Simulation summary

V$_{2}$Mg$_{2}$CuO$_{8}$ (space group #14); r²SCAN and HSE06; static dielectric constant: 9.1
CaSi$_{2}$B$_{2}$O$_{8}$ (space group #2); r2SCAN; calculated least direct gap: 7.09 eV
ordered inverse spinel MnMg$_{2}$O$_{4}$, temperature: 600 K; r²SCAN+U; frequency below which heat is carried in 100 nm grains (50%): 115 cm-1; frequency below which heat is carried in 100 nm grains (90%): 274 cm-1
BaSb$_{2}$ (space group #11); r²SCAN + SOC (remark: The undoped crystal's own electrons and holes change the coefficient by 10 μV/K or more up to 10²⁰ per cm³ at 300 K, up to 10²⁰ at 600 K and up to 10²⁰ at 900 K, and the second set's often at heavier doping and lower temperature too. Those values, of which some even have their sign reversed, hang on the overlap, and on giving electrons and holes the same relaxation time. r2SCAN can close a real gap); undoped Seebeck coefficient (300 K): -32 μV/K; undoped Seebeck coefficient (600 K): -35 μV/K; undoped Seebeck coefficient (900 K): -35 μV/K